Q: What does PET-MAD-S 1.6 (machine-learned potential) give for Ba3Ge16Sr5 in Pm, No. 6?
A: The minimum optical phonon frequency ω_min at the Γ point (imaginary modes negative) is 38.58 1/cm.

Q: What does HSE06 give for AsBaO6Rh in P312, No. 149 (fixed BaRhSbO6 cell) (remark: without LO-TO splitting)?
A: The highest-frequency Γ mode without LO–TO splitting is 693 1/cm.

Task: estimate the r2SCAN result for CaS4W in I41/a, No. 88.
Answer: directionally averaged hole effective mass (harmonic mean) 1.315 m0 and frequency of the highest optical mode at Γ in the computed cell 478.5 1/cm

Q: What does HSE06 give for Nb3Pt2 in I4/mmm, No. 139?
A: The minimum optical phonon frequency ω_min at the Γ point (imaginary modes negative) is 75.89 1/cm.